Simulation summary

V3Re3Os2B4 in P1, no spin
functional: r2SCAN
V/N: 11.0 Å³ per atom

RbUF4 in P21/m
functional: r2SCAN
V/N: 16.8 Å³ per atom

CrVO3(OH) in Pm
functional: r²SCAN+U+rVV10
maximum local magnetic moment: 2.39 Bohr magnetons
μ_0M_s: 0.76 T
FM stabilisation energy against the most favourable competing order: 17 meV per magnetic atom

CsRbNa2O2 in P4/nmm
functional: r2SCAN
E_form: -1.21 eV atom⁻¹

Ba2OBr2 in Ibam, orthorhombic
functional: r2SCAN
mass density: 4.70 g/cm3
decomposition energy (negative if stable): -38 meV atom⁻¹
E_coh per atom: 4.64 eV atom⁻¹

Pt3Ge in P4/mbm
functional: PBE
V/N: 15.6 Å³ per atom

KMgNbOF5 in P4mm, tetragonal
functional: r2SCAN
maximum local magnetic moment: 0.37 Bohr magnetons
μ_0M_s: 0.00 T
FM stabilisation energy against the most favourable competing order: -86 meV per magnetic atom

cesium hexabromoselenate in P-3m1, trigonal
functional: HSE06
calculated bandgap energy: 2.59 eV

Co2NBr in C2
functional: r²SCAN+rVV10
V/N: 15.1 Å³ per atom

TlSrI3 in Pnma
functional: an optimally tuned hybrid (PBE-based, with a spin-orbit correction)
excess of the minimum direct energy gap over E_g as predicted by the optimally tuned hybrid: 0.00 eV

AsPO4 in Pnma, orthorhombic
functional: an optimally tuned hybrid (PBE-based)
tuned short-range Hartree–Fock exchange fraction: 33.6 %
⟨r²⟩ − ⟨r⟩² of the Wannier function used for tuning: 0.97 Å²

CeIr2Ge2 in P4/nmm
functional: r2SCAN
remark: the magnetic order is undecided
maximum local magnetic moment: 0.80 Bohr magnetons
μ_0M_s: 0.10 T
absolute spin polarisation at the Fermi level: 35 %
FM stabilisation energy against the most favourable competing order: 1 meV per magnetic atom